{"compound": "AsGa2P", "space_group": "P3m1", "system": "+1% biaxial strain in the (0001) plane", "method": "vdW-DF2", "energy relative to the unstrained cell [meV/atom]": 1.818, "mean in-plane stress, positive in tension [GPa]": 1.179}
{"compound": "AgAu2AsS4", "space_group": "I-42m", "method": "DFT-PBEsol", "energy of formation [eV/atom]": 0.04}